Computed values

| Compound | Space group | Method | Remark | Result |
|---|---|---|---|---|
| CaHfN2 | R-3m | r2SCAN with the gap of HSE06, with independent particles | - | thin-film extinction coefficient (k) at λ = 365 nm 0.84; real part of the film's complex refractive index at 365 nm 2.93 |
| Ba3Ag2 | R-3 | r2SCAN+rVV10 | the magnetic order is undecided | maximum local magnetic moment 0.04 Bohr magnetons; magnetic polarization J 0.02 T; abs((N_↑ − N_↓)/(N_↑ + N_↓)) at E_F 9 % |